Computed values

[r2SCAN meta-GGA] In12Mg7Sn (space group R-3): 5s orbital population per In atom (occupied states) = 1.4, centroid of the occupied In 5s PDOS (EF = 0) = -5.03 eV, 5p orbital population per In atom (occupied states) = 2.2, centroid of the occupied In 5p PDOS (EF = 0) = -3.20 eV, 5s orbital population per Sn atom (occupied states) = 1.7, centroid of the occupied Sn 5s PDOS (EF = 0) = -7.10 eV
[r2SCAN meta-GGA] Ga12Gd4Pd (space group Im-3m): 4s orbital population per Ga atom (occupied states) = 1.1, centroid of the occupied Ga 4s PDOS (EF = 0) = -6.30 eV, 4p orbital population per Ga atom (occupied states) = 2.0, centroid of the occupied Ga 4p PDOS (EF = 0) = -3.29 eV